First-principles data

## BiInMn2O6 [R3], Sb substituting for Bi, 1 in 4
hybrid DFT (HSE06) results
computed max. energy gap near E_F: 2.199 eV
computed highest occupied to lowest unoccupied eigenvalue gap: 2.199 eV
total spin magnetic moment of the cell: 34 μB
maximum local spin moment: 4.342 μB

## Ag₂Cl₆Hf, V_Ag⁰ center in a sheet, 36-atom cell
hybrid DFT (HSE06) results
computed max. energy gap near E_F: 3.931 eV
computed highest occupied to lowest unoccupied eigenvalue gap: 0.144 eV
total spin magnetic moment of the cell: 1 μB
maximum local spin moment: 0.124 μB